{"formula": "SmPtGa", "sg": "Pnma, #62", "xc": "r2SCAN", "lightness (L*)": 75, "CIELAB red-green coordinate a*": 5, "CIELAB yellow-blue coordinate b*": 5, "metric chroma C*ab": 7}
{"formula": "Y2Pd4ZnAl3", "sg": "P-4m2, #115", "xc": "r2SCAN", "number of 3p electrons per aluminum atom in filled states": 2.3, "occupied Al 3p band center relative to the Fermi level [eV]": -2.87}
{"formula": "SmRu2CP", "sg": "Cmcm", "xc": "r2SCAN", "Sm 5d partial density of states at the Fermi level per eV per Sm atom": 0.25, "Ru 4d partial density of states at the Fermi level per eV per Ru atom": 0.48, "C 2p partial density of states at the Fermi level per eV per C atom": 0.11, "P 3p partial density of states at the Fermi level per eV per P atom": 0.090}
{"formula": "Hf3NiPd3As4", "sg": "Pm, #6", "xc": "r2SCAN", "Hf 5d partial density of states at the Fermi level per eV per Hf atom": 0.16, "Ni 3d partial density of states at the Fermi level per eV per Ni atom": 0.10, "Pd 4d partial density of states at the Fermi level per eV per Pd atom": 0.053, "As 4s partial density of states at the Fermi level per eV per As atom": 0.004, "As 4p partial density of states at the Fermi level per eV per As atom": 0.049}
{"formula": "Cs2SiSeS2", "sg": "C2/m, #12", "xc": "r²SCAN+rVV10", "number of 5p electrons per cesium atom in filled states": 6.0, "Cs 5p-band center vs. VBM (occupied states) [eV]": -7.73, "number of 3p electrons per silicon atom in filled states": 2.2, "number of 4p electrons per selenium atom in filled states": 4.9, "Se 4p-band center vs. VBM (occupied states) [eV]": -1.01, "number of 3p electrons per sulfur atom in filled states": 4.9}
{"formula": "Sr4Pd4Al", "sg": "P42/n, #86", "xc": "r2SCAN", "free-carrier plasma frequency [eV]": 2.54, "vF,rms [×10⁵ m/s]": 3.64, "interconnect figure of merit ρλ [×10⁻¹⁶ Ω m²]": 30.8, "smallest principal plasma frequency [eV]": 2.10, "ħω_p (max) [eV]": 2.73, "product of bulk resistivity and mean free path (ρ0λ) along the optimal axis [×10⁻¹⁶ Ω m²]": 27.4}
{"formula": "SbAsTeSe2", "sg": "R3m, #160", "xc": "r²SCAN+rVV10 shifted to the HSE06 gap", "long-wavelength refractive index": 5.47, "optical dielectric constant": 29.9, "index of refraction at 589 nm": 5.69, "Δn (long-wavelength limit)": 0.575, "birefringence at a wavelength of 589 nm": 1.187, "photon energy at which the direct absorption coefficient reaches 1 μm⁻¹ [eV]": 0.81}
{"formula": "Cs2Pr2PaSe6", "sg": "C2/m", "xc": "HSE06", "remark": "4f levels left out", "theoretical minimum direct band gap [eV]": 2.01}
{"formula": "CaBi2NiO6", "sg": "P21/c, #14", "xc": "r²SCAN+U", "electric field gradient Vzz at Ca [×10²¹ V/m²]": -3.53, "ηQ(Ca)": 0.65, "size of the Ca NMR quadrupolar coupling CQ [MHz]": 3.48, "maximum calcium nuclear quadrupole resonance (NQR) frequency [MHz]": 0.712, "electric field gradient Vzz at Bi [×10²¹ V/m²]": -30.6, "ηQ(Bi)": 0.51}
{"formula": "Mg4Ir7As6", "sg": "Im-3m, #229", "xc": "r2SCAN", "average Bader charge of Mg [e]": 1.68, "average Bader charge of Ir [e]": -0.76, "average Bader charge of As [e]": -0.23}
{"formula": "Y3NiAl3Sn2", "sg": "P-62m, #189", "xc": "r2SCAN", "volume-normalised absorption cross-section of a small spherical particle in water over 400–700 nm [μm²/μm³]": 12, "volume-normalised absorption cross-section of a small spherical particle in water over 700–1350 nm [μm²/μm³]": 4.7}
{"formula": "Mo8Cr", "sg": "I4/mmm, #139", "xc": "r2SCAN", "electric field gradient Vzz at Cr [×10²¹ V/m²]": 1.16, "ηQ(Cr)": 0.00, "size of the Cr NMR quadrupolar coupling CQ [MHz]": 4.20, "maximum chromium nuclear quadrupole resonance (NQR) frequency [MHz]": 2.10}
{"formula": "YVFe10Co", "sg": "Imm2, #44", "xc": "r2SCAN", "free-carrier plasma frequency [eV]": 3.21, "vF,rms [×10⁵ m/s]": 3.23, "interconnect figure of merit ρλ [×10⁻¹⁶ Ω m²]": 19.1, "smallest principal plasma frequency [eV]": 2.98, "ħω_p (max) [eV]": 3.50, "product of bulk resistivity and mean free path (ρ0λ) along the optimal axis [×10⁻¹⁶ Ω m²]": 17.2}
{"formula": "C16H10Cl4O6Zn", "sg": "P-1, #2", "xc": "r²SCAN+rVV10", "minimum hydrogen–carbon bond distance d_min [Å]": 1.08, "minimum carbon–oxygen bond distance d_min [Å]": 1.26, "shortest C–C distance [Å]": 1.38, "minimum carbon–chlorine bond distance d_min [Å]": 1.72, "minimum zinc–oxygen bond distance d_min [Å]": 1.93}
{"formula": "C6H4ClN3O5", "sg": "P21/c, #14", "xc": "r²SCAN+rVV10", "number of 2p electrons per carbon atom in filled states": 2.5, "C 2p-band center vs. VBM (occupied states) [eV]": -5.18, "number of 1s electrons per hydrogen atom in filled states": 0.7, "H 1s-band center vs. VBM (occupied states) [eV]": -5.08, "number of 2p electrons per oxygen atom in filled states": 4.3, "O 2p-band center vs. VBM (occupied states) [eV]": -3.54}
{"formula": "LaAu7Ga5", "sg": "Imm2", "xc": "r2SCAN", "imaginary dielectric function ε2 (interband only) at 0.5 eV": 165, "imaginary dielectric function ε2 (interband only) at 0.75 eV": 101, "imaginary dielectric function ε2 (interband only) at 1 eV": 70, "imaginary dielectric function ε2 (interband only) at 1.25 eV": 51, "imaginary dielectric function ε2 (interband only) at 1.5 eV": 37, "imaginary dielectric function ε2 (interband only) at 2 eV": 20}